Computed values

Task: estimate the PBE result for MgZnO2 [Pm, no. 6] (-2% biaxial strain in the (010) plane).
Answer: first-shell Zn bond distance (max.) 2.018 Å and (010) out-of-plane strain 2.123 %